ωB97M-V/SMD//B3LYP-D4 with no outer waters gives [Bi(C2H8N2)2(H2O)4]³⁺(aq) (distorted dodecahedral, singlet, ligand bound by 4 amine N; ligand, in any protonation state: ethylenediamine) an intrinsic atomic orbital charge on Bi of 1.61 e, a mean intrinsic atomic orbital charge per ethylenediamine ligand of 0.54 e, a mean intrinsic atomic orbital charge per water ligand of 0.08 e and an intrinsic atomic orbital charge on the most positive H of 0.426 e.

r²SCAN gives a free-standing 0.21 nm thick (110) film of OsAl (Pm-3m) (1 atomic layer, 300 K, current along [1-10]) (remark: not checked against measurements; the relaxation wasn't fully converged; magnetic here, unlike the bulk, perhaps spuriously) a ballistic conductance per width (Fermi level shifted by -0.2 eV) of 4.74 G₀/nm, a ballistic conductance per width (Fermi level shifted by -0.1 eV) of 4.40 G₀/nm, a ballistic conductance per width (Fermi level shifted by +0.1 eV) of 4.16 G₀/nm and a ballistic conductance per width (Fermi level shifted by +0.2 eV) of 4.18 G₀/nm.